Computed values

methylated amorphous SiO2 as a model for SiOCH, with 2.8 Si–CH3 nm⁻² and 1.4 OH nm⁻², dichlorodimethylsilane adsorbed, lateral cell area: 1.45 nm² by transition-state theory on rev-vdW-DF2//r2SCAN+rVV10 (remark: not checked against measurements; one patch of a glass that a learned potential made; the slab may have a lower form) => Arrhenius activation energy of molecular desorption (250 °C) 0.46 eV, log10 of the rate constant of molecular desorption in s⁻¹ (150 °C) 10.9, log10 of the rate constant of molecular desorption in s⁻¹ (250 °C) 12.0, log10 of the rate constant of molecular desorption in s⁻¹ (350 °C) 12.7, log10 of the rate constant of molecular desorption in s⁻¹ (450 °C) 13.1
ZnTe (zinc telluride), oxygen at the tellurium position by G₀W₀@r2SCAN + r2SCAN+rVV10 relaxation energies (remark: spin-orbit coupling matters here, and is left out; a charge may not be stable; not converged with the cell's size; not checked against measurements) => transition level above valence band (0/-1) 2.08 eV, transition level above valence band (-1/-2) 1.99 eV
glassy InGaZnO4, In atom (bonded to 6 O at 2.04 to 2.53 Å), defect-free quenched configuration #8 by HSE06 on r2SCAN geometries (remark: such values missed their lab check, which had only other elements; a learned potential made the glass) => quadrupole coupling C_Q of ¹¹⁵In -251 MHz
bare Ru(0001) surface relative to amorphous Al2O3 with 7.2 OH nm⁻², initial uptake of bis(ethylcyclopentadienyl)ruthenium after the inhibitor bis(dimethylamino)dimethylsilane (100 Pa; a layer with a one-molecule gap in each cell wherever it stays), partial pressure of the precursor: 10 Pa by transition-state theory on r2SCAN+rVV10 (no better than guessing on published processes) (remark: this method missed its lab check on sticking probabilities; first steps on ideal surfaces, not a film's selectivity; one patch of a glass that a learned potential made; the slab has a lower form; this approach missed its lab check on selectivity; uptake on Ru(0001) may be too high) => log10 of the uptake rate on Ru(0001) over that on Al2O3 (150 °C) 16.9
1T-ZrS2 monolayer, free-standing, with adjacent upper-face and lower-face S vacancies at minimum separation and one Pb atom, at its adsorption site by r2SCAN+rVV10 (remark: this method missed its lab check) => distance from the sheet's mid-plane 2.66 Å
a free-standing (110) film of 12 cation layers cut from polar orthorhombic (Pca21) Hf0.5Zr0.5O2, polar axis c, Hf and Zr in alternate planes, bare by r2SCAN+rVV10 (remark: the same calculation in HSE06 missed its lab check; the k-mesh can miss a band edge) => ionisation energy (from the bulk band edge, mean of both faces) 6.16 eV
clean ruthenium (0001) surface, (cyclopentadienyl)tris(dimethylamido)hafnium adsorbed on a full inhibitor layer of trimethylamine (bound by NMe3 → C3H8N* + ½ H2; 3.2 per nm²), lateral cell area 1.57 nm², under 10 Pa of gas by transition-state theory on r2SCAN+rVV10 (remark: not checked against measurements; with estimated vibrations) => log10 of the equilibrium fractional coverage by the intact molecule, ignoring reactions (250 °C) -7.7
hydrogen-passivated Si0.5Ge0.5(100)-2×1 surface (one H on each dimer atom), surface Ge atom (bonded to H, Si and Ge, and to In of the adsorbate; 0.2 Å above the adsorbate-free surface's top heavy atom; one of 2 alike) beside reacted InMe3 (split into CH3In (on Ge) and 2 × CH3 (on Si)), coverage = 0.82/nm2 by r2SCAN ΔSCF on r2SCAN+rVV10 geometries (remark: its lab check passed, but had no case like this; one random arrangement of the alloy; a 3p hole stands in for the 3d one; other products may be lower) => core-level Ge 3d5/2 binding energy (from the vacuum level of the adsorbate-free surface, calibrated to one measured line) 33.63 eV, core-level Ge 3d5/2 binding-energy shift (relative to the substrate's own line) 0.00 eV, initial-state part of the Ge 3d5/2 shift (relative to the substrate's own line) -0.10 eV, final-state (screening) part of the Ge 3d5/2 shift (relative to the substrate's own line) 0.10 eV
SiClN(CH3)2 adsorbate on CoSi2(111), Si-terminated by r2SCAN+rVV10//rev-vdW-DF2 (remark: the same calculation in rev-vdW-DF2 missed its lab check) => formation energy (against CH4(g), NH3(g), SiH4(g), HCl(g) and H2(g)) -0.62 eV
stepped H-terminated 4H-SiC(000-1) surface with bilayer-high steps, reaction SiCl2(g) + H* → SiHCl2* (insertion in a surface bond) at a surface Si atom at a step's edge, 2.62 nm² slab cell by r2SCAN+rVV10 (remark: not checked against measurements) => adsorption energy before reaction (negative if bound) -0.76 eV, reaction energy (from the separated reactants to the product) -1.71 eV
the reaction SiH2Cl2* → SiH2Cl* + Cl* on Ru/Si-terminated CsCl-type RuSi(110) by rev-vdW-DF2 (remark: it probably has a faster way to split) => Si-Cl distance in the transition state (breaking bond) 2.88 Å, magnitude of the transition state's imaginary frequency (rigid slab) 115 cm-1, net Bader charge on the adsorbate in the transition state -0.36 e, zero-point correction to the forward barrier -0.04 eV
O-covered TiN(111) (1 ML O in the sites the next N layer would occupy), 1/3 of the O carrying H, reaction Mo(CO)6 → Mo(CO)5* + CO, lateral cell area: 0.93 nm² by r2SCAN+rVV10 => length of the new Mo-O bond in the product 2.39 Å
reaction of ZnCl2 with SiH4 to form Zn(SiH3)Cl and HCl in the gas phase by r2SCAN-D4//ωB97X-D3(BJ) (remark: not checked against measurements) => reaction enthalpy at 298 K 81.4 kJ/mol
Cp adsorbed on Si-terminated ZrSi2(021) (axes c < a < b) by rev-vdW-DF2 => shortest bond from adsorbate C to surface Si 1.99 Å, shortest bond from adsorbate C to surface Zr 2.82 Å, longest C-C bond length within the adsorbate 1.48 Å
amorphous HfO2 with 6.7 OH per 100 Å² of surface, reaction O-H* + HfCp(NMe2)3 → O-Hf(C5H5)(NMe2)2* + HNMe2 (HfCp(NMe2)3 = (cyclopentadienyl)tris(dimethylamido)hafnium) at a full inhibitor layer of 1,3-dimethylimidazol-2-ylidene (bound by IMe + H* → C5H9N2*; 0.8 per nm²), lateral cell area: 1.19 nm² by optB88-vdW//r2SCAN+rVV10 (remark: not checked against measurements; one patch of a glass that a learned potential made) => reaction energy (from the separated reactants to the adsorbed products) -2.58 eV, reaction energy (from the separated reactants to the separated products) -1.82 eV
single Ir atom on freestanding pristine monolayer ZrS2 in the 1T phase by r2SCAN+rVV10 (remark: this method missed its lab check) => binding energy (at its deepest site, against the free atom, positive if bound) 5.26 eV, energy relative to bulk Ir (at its deepest site) 2.33 eV
single gas-phase pair of neutral Ag and Sn atoms, head-on impact, CM-frame energies, lowest electronic state obtained by scalar-relativistic MP2 (remark: not checked against measurements) => distance of closest approach (at 1 eV) 2.007 Å, distance of closest approach (at 3 eV) 1.900 Å, distance of closest approach (at 10 eV) 1.712 Å, distance of closest approach (at 30 eV) 1.490 Å, distance of closest approach (at 100 eV) 1.227 Å, distance of closest approach (at 300 eV) 0.974 Å
polar o-ZrO2 with 6.25% of the cations replaced by Sc and 1.56% of the O sites left vacant as compensation, (111) film, 0% biaxial strain, one Zr30Sc2O63 SQS by r2SCAN+rVV10 => volume per cation site 33.90 Å³, mean polar displacement of the anions from their fluorite sites 0.271 Å, mean in-plane stress (positive if tensile) 0.0 GPa
clean molybdenum (110) surface, reaction [C8H17S]* + Mo(CO)6 → [C8H17S]Mo(CO)5* + CO at a full inhibitor layer of 1-octanethiol (bound by OctSH → C8H17S* + ½ H2; 5.9 per nm²), less one molecule per cell,, lateral cell area 1.54 nm², under 10 Pa of gas by transition-state theory on r2SCAN+rVV10 (remark: not checked against measurements; a structure isn't fully relaxed; from a constrained structure, not a true saddle; the final products' energy is unknown; the reference layer relaxed to a lower form; with estimated vibrations) => log10 of the net rate per site in s⁻¹, ignoring competing reactions (150 °C) -33.1, log10 of the net rate per site in s⁻¹, ignoring competing reactions (250 °C) -27.5, log10 of the net rate per site in s⁻¹, ignoring competing reactions (350 °C) -23.6
gas-phase DI channel e⁻ + NbFCl3 → 2e⁻ + NbFCl2⁺ + Cl by B2GP-PLYP-D3(BJ)//ωB97X-D3(BJ) (remark: not checked against measurements) => thermochemical threshold energy at 0 K 12.22 eV
amorphous In-Ga-Zn oxide (In:Ga:Zn = 3:1:1), O atom (bonded to 4 In at 2.13 to 2.35 Å), defect-free, quenched sample 3 by r²SCAN (remark: such values missed their lab check; a learned potential made the glass) => quadrupole coupling C_Q of ¹⁷O 1.12 MHz, field-gradient asymmetry η 0.89
a single Ru adatom on Ta(110) with Ni in a quarter of its top layer by RPBE (remark: not checked against measurements; the added element's arrangement is assumed) => hopping diffusion barrier in the easiest direction 0.947 eV, barrier for exchange with a surface atom 0.258 eV
the gas-phase reaction Hf(NMe2)3(OCH2CF3) → Hf(NMe2)3 + OCH2CF3 by a collision-limit estimate on CCSD(T)//PBE0-D3(BJ) (remark: not checked against measurements) => log10 of an upper bound on the high-pressure rate constant in s⁻¹ (200 °C) -39.3, log10 of an upper bound on the high-pressure rate constant in s⁻¹ (300 °C) -28.9, log10 of an upper bound on the high-pressure rate constant in s⁻¹ (400 °C) -21.6
glassy Ga2O3, Ga atom (bonded to 4 O; 3.81 Å from the defect) at an O vacancy (charge +2; the missing O was bonded to 3 Ga; nearest metals Ga at 1.9 Å, Ga at 2.0 Å, Ga at 2.1 Å, Ga at 2.7 Å and Ga at 2.9 Å) by r²SCAN (remark: not checked against measurements; a learned potential made the glass; without the cell's charged background, about 0.2 eV higher per unit of positive charge; with the core hole its sign may differ) => initial-state Ga 1s binding-energy shift (relative to its element's mean in the defect-free film) 0.08 eV, initial-state Ga 1s binding-energy shift (relative to the same atom without the defect) 0.03 eV
vacant O site near the boundary between non-crystalline HfO2 and non-crystalline In3GaZn2O8, d_int = 6.4 Å (in a-In3GaZn2O8, from interface #1) by HISS (remark: one site in one model; a metastable level in HSE06; the glass itself may hold the carrier; the same calculation in HSE06 missed its lab check) => transition level above valence band of amorphous In3GaZn2O8 (+1/0) 2.44 eV
polar o-HfO2 with 3.12% of the cations replaced by Mg and 1.56% of the O sites left vacant as compensation, Hf31MgO63 SQS (one configuration), (111) film strained biaxially by +3%, collective polarization reversal, o-t-o path by LDA (remark: not checked against measurements; the tetragonal structure is no minimum here, so the path may pass by others) => switching barrier 31.8 meV per formula unit, energy of the reversed state relative to the start, with the dopants left in place 4.1 meV per formula unit, spontaneous polarization (half the charge switched along c) 44.1 μC/cm²
Ge (germanium), complex formed by an interstitial hydrogen atom and a vacancy, defect charge -3, lattice constants taken from experiment by r²SCAN => Bader charge of Ge (mean over 2 atoms 4.4 Å from the defect's centre) -0.04 e
non-crystalline HfO2 layer over a non-crystalline InGaZn4O7 underlayer, In atom (bonded to 6 O at 2.12 to 2.41 Å; 6.0 Å into the amorphous InGaZn4O7 from the interface) in a stack by HSE06 ΔSCF (remark: atoms' shifts narrowly missed their lab check; one small model of the interface) => core-level In 3d binding-energy shift (relative to the mean line inside the amorphous InGaZn4O7) 0.26 eV
the gas-phase dissociative ionization e⁻ + MnOF2 → MnOF⁺ + F + 2 e⁻ by r2SCAN-D4//ωB97X-D3(BJ) (remark: not checked against measurements) => thermochemical threshold energy at 0 K 14.69 eV
SiGe (space group F-43m) doped with Tl to 1.5×10²¹ cm⁻³ (6.25% substitution of Ge), ordered alloy, neutral dopants in a periodic supercell, undoped r2SCAN lattice parameters, without SOC by r²SCAN (remark: not checked against measurements) => dopant scattering potential for holes (rms matrix element times cell volume, between states 0.80 Å⁻¹ apart and 0.36 eV from the band edge) 150 eV Å³
gas-phase reaction Zr(iBu)Cl3 → ZrHCl3 + Me2C=CH2 by ωB97M(2)//PBE0-D3(BJ) (remark: not checked against measurements; the saddle lies below the separated products) => activation enthalpy at 298 K (one step) 99.8 kJ/mol
Rh(Ru) Σ11 (113)/[1-10] symmetric tilt grain boundary, fcc Rh host with Ru at the boundary, 1 solute atom per 0.84 nm² by PBEsol (remark: the same calculation in r2SCAN missed its lab check) => segregation energy from a substitutional site in bulk Rh (negative if bound) (most stable site) -0.01 eV